Simulation summary

We ran DFT (r2SCAN) on NiPt8Ga2 (space group C2/m) and found that its N(EF) including spin-orbit coupling is 0.75 per eV per atom.
When SrIr4Si2 (space group P42/mnm) is calculated with DFT (r2SCAN), the N(EF) including spin-orbit coupling is 0.45 per eV per atom.
When La6Rh2IrN (space group R3) is calculated with DFT (r2SCAN), the N(EF) including spin-orbit coupling is 0.37 per eV per atom and the cohesion energy calculated with SO coupling is 5.24 eV atom⁻¹.
We ran DFT (r2SCAN) on HgPu2O2 (space group I4/mmm) and found that its N(EF) including spin-orbit coupling is 0.70 per eV per atom.
When Zr3Fe8Ir (space group R3m) is calculated with DFT (r2SCAN), the N(EF) including spin-orbit coupling is 0.71 per eV per atom and the cohesion energy calculated with SO coupling is 5.22 eV atom⁻¹.
We ran DFT (r2SCAN) on BaAuIn6 (space group P4/mmm) and found that its N(EF) including spin-orbit coupling is 0.30 per eV per atom.
We ran r²SCAN+rVV10 on Tl3Ca2CeSe6 (space group C2/m) and found that its N(EF) including spin-orbit coupling is 0.53 per eV per atom.
We ran DFT (r2SCAN) on Sr2IrAgAl4 (space group Amm2) and found that its N(EF) including spin-orbit coupling is 0.46 per eV per atom.
When Hg·NH3 (space group Aem2) is calculated with r²SCAN+rVV10, the N(EF) including spin-orbit coupling is 0.05 per eV per atom.
When Y2PdPt2 (space group P4/mbm) is calculated with DFT (r2SCAN), the N(EF) including spin-orbit coupling is 0.43 per eV per atom.
When Pu2Rh2In (space group P4/mbm) is calculated with DFT (r2SCAN), the N(EF) including spin-orbit coupling is 1.63 per eV per atom.
When Ca2AcSnN (space group P4/mmm) is calculated with r²SCAN+rVV10, the N(EF) including spin-orbit coupling is 0.02 per eV per atom.